lithium thioantimonite (Li3SbS3) (R-3) ((0001) biaxial strain, ε = +1%) was studied in MACE-MPA-0 (machine-learned potential), where its energy relative to the unstrained structure equals 0.724 meV/atom and its average in-plane normal stress (+ tensile, − compressive) equals 0.544 GPa.
Within EAM (force field), Pd7Co (I4/mmm) is found to have a shear modulus (VRH average) of 55.46 GPa, an E_Hill of 152.3 GPa, an elastic stiffness coefficient c11 of 243.5 GPa, an elastic stiffness coefficient c12 of 180.1 GPa, an elastic stiffness coefficient c13 of 178.4 GPa and an elastic stiffness coefficient c33 of 241.9 GPa.
Within DFT-PBEsol, FeNb8 (Fmmm) is found to have a minimum optical phonon frequency ω_min at the Γ point (imaginary modes negative) of 119.3 cm-1.
Within r2SCANh, C6H10N2O4 (Ibam) (pressure: 3 GPa) is found to have a calculated E_gap of 2.14 eV.
Al4NPAs2 (P-4m2) was studied in PET-MAD-S 1.6 (machine-learned potential), where its mean atomic volume equals 18.5 Å3/atom.
Within DFT (LDA), Ag2Ta5W (P-4m2) is found to have an electronic DOS in a window of about ±0.2 eV centered on the Fermi energy of 1.412 states/eV per atom.
Within DFT (r2SCAN), Al4Ga2LuP7 (Imm2) (pressure: 1 GPa) is found to have an orientationally averaged effective hole mass (harmonic average) of 0.525 m₀.
RhAgCs2F6 (Fm-3m) was studied in DFT-PBEsol, where its 193 nm extinction coefficient equals 0.609.
ScKC2O6 (R-3) was studied in WC, where its electron effective mass equals 1.22 m₀.
Within MS-PBEl, Cu2Pt5Nb (I4/mmm) (remark: doubtful: the average over energy may be far from the value at the Fermi level itself, and can even change the other way) is found to have an electronic DOS in a window of about ±0.2 eV centered on the Fermi energy of 0.494 states/eV per atom.
Within DFT-PBEsol, Sr2ZrBiO6 (P21/c) is found to have a mean atomic volume of 14.6 Å3/atom.
ZrIrAl (P-62m) was studied in PET-MAD-S 1.6 (machine-learned potential), where its elastic stiffness coefficient c44 equals 104.7 GPa, its Poisson's ratio ν_H in the Hill approximation equals 0.330, its speed of sound (longitudinal, polycrystalline) equals 4.936 km/s, its transverse acoustic velocity v_T in polycrystalline form equals 2.485 km/s and its θ_D from elastic constants equals 320.8 K.